First-principles data

Calculations on trigonal Cd2HgSeTe2 [P3m1] with PET-OMAD-S (machine-learned potential) (remark: without LO-TO splitting) yield a top optical phonon of 165 cm⁻¹. With LDA, we obtain for orthorhombic Mg2CdZnTe4 [Pmm2] an energy of formation of -0.54 eV per atom. With HSE06+D3(BJ), we obtain for 2H-stannic sulfide a calculated band gap of 2.34 eV. In the lab, it shows a band gap of 2.2 eV (2H, indirect). Calculations on CaSn2Sb [P4/mmm] with r2SCAN (remark: doubtful) yield a mean Fermi velocity of 7.377 10⁵ m/s. Calculations on trigonal ordered Mg0.5Hg0.5S [P3m1] (+0.75% uniaxial strain parallel to [1-100]) with HSE06 yield a calculated band gap of 1.49 eV. Calculations on FrAgF5 [C2/m] with SOGGA11 (remark: doubtful: it relaxed to a cell whose proportions differ from the given one's by over 8%) yield a volume of 25.0 Å³ per atom. With LDA, we obtain for rhombohedral Sc2OS [R-3m] a volume of 13.4 Å³ per atom. With r2SCAN, we obtain for LaRuNiP2 [I-4m2] an energy of formation of -1.05 eV per atom.